* Mn4Rh4BiSb3 in P-43m: PBEsol+SOC net magnetic moment μ 1.09 μB/atom
* K2PdSe2 in Immm: DFT (r2SCAN) volume 27.1 Å^3/atom
* LaHf3 in Cmmm: DFT-PBEsol average DOS within approximately ±0.2 eV of the Fermi level 1.295 states/eV per atom, Fermi velocity averaged over the Fermi surface 3.663 10⁵ m/s, unscreened plasma energy averaged over polarisation directions 5.077 eV, orientationally averaged ρλ figure of merit 8.358 10⁻¹⁶ Ω m²
* Mg7In in P-6m2: BEEF-vdW frequency of the lowest Γ-point optical mode (negative values denote imaginary frequencies) 79.58 cm⁻¹